Simulation summary

With hybrid DFT (HSE06), we obtain for a neutral Zn vacancy (V_Zn) (11-fold site) in Au6Zn8Sn (space group R-3) (supercell of 30 atoms) a DOS near EF (about ±0.4 eV) of 0.262 states/eV per atom.
With DFT (r2SCAN), we obtain for a neutral Hg antisite on the Rh site (Hg_Rh) in RhHg2 (space group P4/mmm) (supercell of 24 atoms) a DOS near EF (about ±0.4 eV) of 0.360 states/eV per atom.
Calculations on Ti10AuSb5 (space group C2) with optPBE-vdW yield a DOS near EF (about ±0.4 eV) of 0.982 states/eV per atom.
With DFT (r2SCAN), we obtain for Pb substituting for Ge (site 2 of 2) in Sr2AuGe3 (space group Fmmm) (1 in 12) a DOS near EF (about ±0.4 eV) of 0.233 states/eV per atom.
Calculations on a neutral Mo antisite on the Se site (Mo_Se) (site 4 of 4) in NbWMo2Se8 (space group Imm2) (supercell of 24 atoms) with rVV10 yield a DOS near EF (about ±0.4 eV) of 0.201 states/eV per atom.
Calculations on La2Pd3TiGe4 (space group P-4m2) with hybrid DFT (HSE06) yield a DOS near EF (about ±0.4 eV) of 0.368 states/eV per atom.
With DFT (r2SCAN), we obtain for a neutral Rh vacancy (V_Rh) in RhCuZn6 (space group Pmm2) (supercell of 32 atoms) a DOS near EF (about ±0.4 eV) of 0.285 states/eV per atom.
With DFT (PBEsol), we obtain for substitutional Gd (Gd_V) in vanadium (V) (space group Im-3m) (1 out of 32) a DOS near EF (about ±0.4 eV) of 1.552 states/eV per atom, an electron spin polarization in an energy window around EF of 0.30 %, a net spin magnetization integrated over the cell of 7.526 μB and a largest local spin magnetic moment μ_spin of 6.880 μB.
With r2SCAN-L, we obtain for O at the B position (O_B) in dimanganese boride (Mn2B) (space group I4/mcm) (x_O = 25%) a DOS near EF (about ±0.4 eV) of 1.030 states/eV per atom.
Calculations on a neutral Te vacancy (V_Te) (next to 3 W) in TaW3Se5Te3 (space group Pm) (supercell of 24 atoms) with rVV10 yield a DOS near EF (about ±0.4 eV) of 0.397 states/eV per atom.
With hybrid DFT (HSE06), we obtain for Na at the Sr position (Na_Sr) in SrHgSn (space group Cmc21) (1 out of 8) a DOS near EF (about ±0.4 eV) of 0.147 states/eV per atom.
Calculations on Pt2AuZn7 (space group P3m1) with hybrid DFT (HSE06) yield a DOS near EF (about ±0.4 eV) of 0.255 states/eV per atom.
Calculations on Sn at the As position (Sn_As) in Pt5NiAs (space group Pmmm) (1 out of 4) with DFT (PBEsol) yield a DOS near EF (about ±0.4 eV) of 1.108 states/eV per atom, a net spin magnetization integrated over the cell of 0.000 μB and a largest local spin magnetic moment μ_spin of 0.654 μB.
Calculations on HfTiN (space group C2/m) with DFT (r2SCAN) yield a DOS near EF (about ±0.4 eV) of 0.629 states/eV per atom.
With optB88-vdW, we obtain for a neutral S vacancy (V_S) (site 4 of 8) in NbW2SnS8 (space group P3m1) (supercell of 36 atoms) a DOS near EF (about ±0.4 eV) of 0.184 states/eV per atom.
With r2SCAN+SOC, we obtain for Zr at the Mo position (Zr_Mo) (site 1 of 2) in molybdenum mononitride (MoN) (space group P63/mmc) (1 out of 36) a DOS near EF (about ±0.4 eV) of 0.383 states/eV per atom.
Calculations on Nb at the Mo position (Nb_Mo) in Mo2Si (space group I4/mcm) (1 out of 16) with DFT (PBEsol) yield a DOS near EF (about ±0.4 eV) of 0.736 states/eV per atom.
Calculations on Ti5Fe4Ga (space group P4/mmm) with MS-B86bl yield a DOS near EF (about ±0.4 eV) of 0.557 states/eV per atom.
With DFT (r2SCAN), we obtain for a neutral Hf antisite on the Au site (Hf_Au) in HfPd2Au (space group P4/mmm) (supercell of 32 atoms) a DOS near EF (about ±0.4 eV) of 0.407 states/eV per atom.
Calculations on a neutral Cu vacancy (V_Cu) in Ni3CuAl4 (space group Im-3m) (supercell of 32 atoms) with DFT (r2SCAN) yield a DOS near EF (about ±0.4 eV) of 0.367 states/eV per atom.
With DFT (r2SCAN), we obtain for Cu at the Co position (Cu_Co) in Zr5CoSb3 (space group P63/mcm) (1 out of 4) a DOS near EF (about ±0.4 eV) of 0.635 states/eV per atom.
Calculations on a neutral Ti vacancy (next to 2 C and 4 N) in Ti4CrCN4 (space group C2/m) (30-atom cell) with r2SCAN+rVV10 (remark: not the ground state; doubtful: the average over energy may be far from the value at the Fermi level itself, and can even change the other way) yield a DOS near EF (about ±0.4 eV) of 0.280 states/eV per atom.
With DFT (r2SCAN), we obtain for Ti3NbMoAl3 (space group P4mm) a DOS near EF (about ±0.4 eV) of 0.918 states/eV per atom.
With DFT (PBEsol), we obtain for a neutral Pt vacancy (site 3 of 3) in La4Pt3Zn (space group Pmm2) (32-atom cell) a DOS near EF (about ±0.4 eV) of 0.861 states/eV per atom.
Calculations on Pd substituting for Ag (next to 5 Ag and 7 Al) in Ag4Al5 (space group C2/m) (1 in 12) with DFT (PBEsol) yield a DOS near EF (about ±0.4 eV) of 0.299 states/eV per atom.
With SOGGA, we obtain for neutral H at an interstitial site (H_i) in Hf3Zr3NiSb2 (space group P31m) (supercell of 27 atoms) a DOS near EF (about ±0.4 eV) of 0.681 states/eV per atom.
Calculations on Fe substituting for Pt in Hf6PtBi (space group Pm-3) (1 in 4) with r2SCAN+rVV10 yield a DOS near EF (about ±0.4 eV) of 0.849 states/eV per atom, an electron spin polarization in an energy window around EF of -7.90 %, a net spin magnetization integrated over the cell of 1.601 μB and a largest local spin magnetic moment μ_spin of 2.822 μB.
Calculations on Ge at the Al position (Ge_Al) in V-phase Sc2AlSi2 (1 out of 6) with MS-B86bl yield a DOS near EF (about ±0.4 eV) of 0.406 states/eV per atom.
With BEEF-vdW, we obtain for AgIn12Bi6 (space group R-3) a DOS near EF (about ±0.4 eV) of 0.497 states/eV per atom.
Calculations on LuScNiGa (space group I4/mmm) with BEEF-vdW yield a DOS near EF (about ±0.4 eV) of 0.619 states/eV per atom.
Calculations on Ga substituting for Al (4-fold site) in Ba5Al5Sn (space group P-6m2) (1 in 20) with rMS-RPBEl yield a DOS near EF (about ±0.4 eV) of 0.377 states/eV per atom.
With r2SCAN+SOC, we obtain for a neutral Sn antisite on the Zn site (Sn_Zn) in BaSnZnSb2 (space group Cc) (supercell of 30 atoms) a DOS near EF (about ±0.4 eV) of 0.215 states/eV per atom.